Q: What does DFT (PBE) give for monoclinic Zn2As3I in C2/c, #15?
A: The average of the 2 shortest interatomic distances from the Zn site is 2.525 Å.